ordered SnS0.5Se0.5 (Pmc21) by rev-vdW-DF2 -> cell parameter a 4.104 angstrom, unit-cell parameter b 4.427 angstrom, c lattice constant 11.50 angstrom, theoretical density 5.537 g/cc, average distance from each atom to its closest neighbor 2.695 angstrom, average interlayer distance d 5.752 angstrom